First-principles data

[DFT-PBEsol] (010) intermetallic AuZn5 surface (space group P2_1/m, monoclinic), t_film = 8.0 Å: surface energy = 1.07 J/m²
[DFT-r2SCAN] (11-20) intermetallic YNi4GaAl2 surface (space group R-3m, rhombohedral), t_film = 8.0 Å: surface energy = 1.71 J/m²
[PET-MAD-S 1.6 (machine-learned potential)] LaZn2GaAl (space group Imm2), (100) surface, 10.5 Å film: surface energy = 1.25 J/m²
[BEEF-vdW] (100) wurtzite-derived beryllium silicon nitride surface, t_film = 12.4 Å (remark: doubtful: it includes the strain energy of another functional's geometry): surface energy = 2.52 J/m²
[DFT-PBEsol] (100) Zn2SnGeAs4 surface (space group I-4, tetragonal), t_film = 5.7 Å: surface energy = 0.70 J/m²
[optB88-vdW] (10-10) intermetallic Sc3Pt2Ga3 surface (space group P-62m, hexagonal), t_film = 18.3 Å (remark: doubtful: it includes the strain energy of another functional's geometry): surface energy = 1.66 J/m²
[PET-OMat-S (machine-learned potential)] (10-10) intermetallic Rh2NiIn3 surface (space group P-3m1, trigonal), t_film = 11.6 Å: surface energy = 1.07 J/m²
[PET-MAD-S 1.6 (machine-learned potential)] Pd8Au2Te (space group C2/m), (100) surface, 13.7 Å film: surface energy = 1.56 J/m²
[DFT-HSE06] Ba2In6Sn (space group P-3m1), (10-10) surface, 11.7 Å film (remark: doubtful: it includes the strain energy of another functional's geometry): surface energy = 0.43 J/m²
[DFT-HSE06] (110) intermetallic Pt3AuZn4 surface (space group P4/mmm, tetragonal), t_film = 6.0 Å (remark: doubtful: it includes the strain energy of another functional's geometry): surface energy = 1.47 J/m²
[DFT-r2SCAN] indium gallium aluminum arsenide InGaAlAs3 (space group P3m1, trigonal), (11-20) surface, t_film = 10.3 Å: surface energy = 0.66 J/m²
[DFT-HSE06] Mg5Zr4 (space group I4/mmm), (101) surface, 7.6 Å film (remark: doubtful: it includes the strain energy of another functional's geometry): surface energy = 1.44 J/m²